Calculated properties

Crystal  Case  Theory  Wiberg bond order between Cu and the ligand's phosphoryl O  Wiberg bond order between Cu and coordinated water
aqueous species Cu(H₂PO₄)₂(H₂O)⁻  trigonal planar, singlet, ligand bound by 2 phosphoryl O, protonated at phosphoryl O ×4; ligand, in any protonation state: phosphate  ωB97M-V/SMD//B3LYP-D4 with no outer waters  0.17  0.10